First-principles data

- trigonal Hg<sub>2</sub>Zn<sub>4</sub>SeTe<sub>5</sub> (P3m1): TASK mean electron effective mass 0.10 electron masses
- tetragonal Cs<sub>4</sub>Li<sub>4</sub>Te<sub>3</sub>S (I4mm): r2SCAN+D3(BJ) (remark: doubtful) mean electron effective mass 0.74 electron masses
- orthorhombic Al<sub>5</sub>Bi<sub>3</sub>Se<sub>3</sub> (Pmm2): MS1 mean electron effective mass 0.10 electron masses
- triclinic Ba<sub>3</sub>SrHf<sub>2</sub>Se<sub>4</sub>S<sub>4</sub> (P1): DFT (r2SCAN) (remark: doubtful) mean electron effective mass 1.45 electron masses
- cubic Ca<sub>3</sub>NF<sub>3</sub> (Pm-3m): DFT (r2SCAN) mean electron effective mass 0.49 electron masses
- monoclinic ordered Zr<sub>0.75</sub>Ti<sub>0.25</sub>Se<sub>2</sub> (Cm): AM05 (remark: doubtful: the gap is so narrow that the bands may be inverted) mean electron effective mass 0.31 electron masses
- tetragonal Na<sub>2</sub>ZnSiS<sub>4</sub> (I-4): DFT-PBEsol mean electron effective mass 0.28 electron masses
- rhombohedral Ca<sub>2</sub>GaIO<sub>6</sub> (R3): LAK mean electron effective mass 0.92 electron masses
- TiSn3S5Se3 (P3m1): r2SCAN+rVV10 (remark: doubtful) mean electron effective mass 0.90 electron masses
- ordered Ga2Se0.5S0.5Te2 (P1, no. 1): DFT-PBEsol mean electron effective mass 0.23 electron masses
- orthorhombic MgCaZn<sub>3</sub>Se<sub>5</sub> (Imm2): DFT-PBEsol mean electron effective mass 0.15 electron masses
- BeCdGeS3O (P1, no. 1): hybrid DFT (HSE06) mean electron effective mass 0.26 electron masses
- ordered PbS0.25Se0.25Te0.5 (R3m, no. 160): DFT (r2SCAN) (remark: doubtful) mean electron effective mass 0.16 electron masses
- Lu4O4HF3 (Pm): DFT-PBEsol (remark: doubtful) mean electron effective mass 1.36 electron masses
- tetragonal NaBaTeF (P4/nmm): N12 mean electron effective mass 0.32 electron masses
- monoclinic Cs<sub>2</sub>CaMg<sub>2</sub>S<sub>4</sub> (C2/m): DFT (r2SCAN) mean electron effective mass 0.32 electron masses
- trigonal Ba<sub>2</sub>CN<sub>2</sub>F<sub>2</sub> (P-3m1): DFT-PBEsol mean electron effective mass 0.60 electron masses
- tetragonal CsNaOsO<sub>4</sub> (I-4): r2SCAN+D3(BJ)-ATM mean electron effective mass 4.30 electron masses
- tetragonal Ca<sub>4</sub>ZnO<sub>5</sub> (I4): PBEsol+U mean electron effective mass 0.39 electron masses
- ZnCuP2O7 (P1): HISS (remark: doubtful) mean electron effective mass 2.29 electron masses
- orthorhombic KNaAu<sub>2</sub>Te<sub>2</sub> (Amm2): DFT-PBEsol (remark: doubtful: it relaxed to a cell whose proportions differ from the given one's by over 8%) mean electron effective mass 0.38 electron masses
- RbLuTe2 (R-3m): WC mean electron effective mass 0.45 electron masses
- CdB2SiO6 (R-3): mBJ mean electron effective mass 0.56 electron masses
- monoclinic HgZn<sub>3</sub>Te<sub>2</sub>S<sub>2</sub> (Cm): DFT-PBEsol (remark: doubtful: the gap is so narrow that the bands may be inverted) mean electron effective mass 0.06 electron masses
- Mg2Hg4Se3S3 (P1): rSCAN mean electron effective mass 0.09 electron masses
- MgBiO3 (R-3): BEEF-vdW mean electron effective mass 0.71 electron masses
- monoclinic ordered Cs<sub>1.25</sub>Rb<sub>0.75</sub>Te (Pm): SCAN+rVV10 mean electron effective mass 0.28 electron masses
- orthorhombic Mg<sub>2</sub>Zn<sub>3</sub>Se<sub>4</sub>Te (Imm2): DFT-PBEsol mean electron effective mass 0.13 electron masses
- Ba2AlNbO6 (Fm-3m): hybrid DFT (HSE06) (remark: doubtful) mean electron effective mass 0.98 electron masses
- Pb2GaNbO6 (P4/mmm): DFT (r2SCAN) (remark: doubtful) mean electron effective mass 0.45 electron masses
- monoclinic PbCd<sub>3</sub>S<sub>4</sub> (Cm): DFT-PBEsol mean electron effective mass 0.37 electron masses
- monoclinic BaSr<sub>3</sub>Ca<sub>2</sub>O<sub>6</sub> (C2/m): HLE17 (remark: doubtful) mean electron effective mass 0.62 electron masses